First-principles data

hybrid DFT (HSE06) predicts that BaRh2In(10-10) surface (R-3m) (d_slab = 8.0 Å) (remark: doubtful: it includes the strain energy of another functional's geometry) has a γ_surf of 1.04 J/m^2. PBEsol+U gives the (0 0 1) face of americium(II) iodide (AmI2) (P21/c) (d_slab = 7.6 Å) (remark: doubtful: it includes the strain energy of another functional's geometry) a γ_surf of 0.29 J/m^2.